Calculated properties

* AuNa2 (I4/mcm): DFT (PBEsol) (ρλ)_c 8.912 10⁻¹⁶ Ω m²